## ordered Sc0.5Al0.5N [No. 156], (11-20) surface plane, 8.3-Å-thick slab
HSE06 results
ionization energy: 5.08 eV

## MgCd3Zn2S6, thin film exposing the (10-10) face, ~12 Å thick ({11-20} of the parent hexagonal lattice), outermost S replaced by O
PBEsol results
ionization energy: 5.94 eV

## perovskite YScO3, (001) surface plane, 10.8-Å-thick slab
r²SCAN results
ionization energy: 5.79 eV

## Ba2SeTe [P4/mmm], (110) surface, 10.1 Å film
optB86b-vdW results
ionization energy: 4.45 eV

## CaI2, Br substituting for I in a sheet, 1 in 24
HISS results
ionization energy: 7.85 eV

## InAlS2Se [No. 36], nanosheet, 2-layer-thick film
HSE06+D3 results
ionization energy: 7.22 eV

## Cd2ZnTe3 [No. 9], (010) surface plane, 13.5-Å-thick slab
WC results
ionization energy: 5.28 eV

## CsVCl6 [C2/m], (010) surface, 10.3 Å film
HSE06 results
ionization energy: 7.97 eV

## orthorhombic CaZrO3, (001) surface plane, 11.1-Å-thick slab
r²SCAN results
ionization energy: 6.13 eV

## CuSO4 [P21/m], sheet, 3 layers
rev-vdW-DF2 results
remark: not the ground state
ionization energy: 7.30 eV

## Hg3ZrSe2Br6 [P21/c], (001) surface, 13.5 Å film
PBEsol results
ionization energy: 5.88 eV

## In3GaTeSe3 [No. 6], nanosheet, 1L nanosheet
r²SCAN+D3(BJ) results
remark: doubtful
ionization energy: 5.87 eV

## CoSeBr [C2/m], sheet, 3 layers
HSE06 results
ionization energy: 6.32 eV

## α-Li2IrO3, (010) surface plane, 8.4-Å-thick slab
HISS+SOC results
remark: doubtful: this k-mesh is coarse for a metal
ionization energy: 6.93 eV

## NbS2Br2 [C2/m], sheet, 1 layer
HSE06+D3 results
ionization energy: 6.30 eV

## KAsF6 [C2/m], (010) surface, 11.5 Å film
HSE06 results
ionization energy: 11.24 eV

## Cs2CaCd2S4 [No. 12], (010) surface plane, 4.2-Å-thick slab
HSE06 results
ionization energy: 5.00 eV

## Pb3S2Se [No. 11], (010) surface plane, 4.2-Å-thick slab
r²SCAN results
ionization energy: 4.96 eV

## RbLiTeCl6 [No. 149], (11-20) surface plane, 6.6-Å-thick slab
HSE12s results
ionization energy: 7.55 eV

## Y2PtTe [No. 166], (11-20) surface plane, 4.1-Å-thick slab
HSE06 results
ionization energy: 3.55 eV

## KTlO [No. 12], (010) surface plane, 3.6-Å-thick slab
PBEsol results
ionization energy: 4.19 eV

## Sr2Cu2HfSe5 [No. 12], (010) surface plane, 8.0-Å-thick slab
HSE06 results
ionization energy: 5.18 eV

## MgCdHg2Te4 [No. 160], (11-20) surface plane, 6.9-Å-thick slab
HSE12 results
ionization energy: 5.74 eV

## NbSe2IBr [No. 2], nanosheet, 2-layer-thick film
r²SCAN+rVV10 results
ionization energy: 5.41 eV

## ordered InSe0.75S0.25, nanosheet
GAM results
remark: doubtful
ionization energy: 6.02 eV

## NaLiBe2P2 [No. 164], (11-20) surface plane, 9.1-Å-thick slab
HSE06 results
ionization energy: 5.02 eV

## TlFeBr4 [No. 52], (001) surface plane, 10.1-Å-thick slab
PBEsol results
remark: not the ground state
ionization energy: 6.47 eV

## GeP [No. 166], nanosheet, 2-layer-thick film
MS1 results
ionization energy: 5.41 eV

## InAlPSb [Cc], (010) surface, 12.7 Å film
PBEsol results
ionization energy: 5.01 eV

## InAl3P3As [Cm], (010) surface, 4.0 Å film
LDA results
ionization energy: 5.98 eV

## GaAlSb2 [I-42d], (110) surface, 17.4 Å film
BLYP results
ionization energy: 4.41 eV

## Mg2VI6 [No. 12], nanosheet, 1L nanosheet
r²SCAN+rVV10 results
ionization energy: 5.42 eV